The (130) surface of Ta8MoGa2Sn in Cccm was studied in PBEsol, where its surface formation energy equals 2.4 J/m2.